Simulation summary

According to PBEsol, rhombohedral magnesium germanium nitride in R3m (-1.2% biaxial strain in the (0001) plane) has a (0001) out-of-plane strain of 0.474 %.

According to PW91, cubic magnesium silicide in Fm3̄m (-3% uniaxial strain along [001]) has a strain energy Es of 6.836 meV/atom and a stress along the uniaxial loading direction (positive for tension) of -3.409 GPa.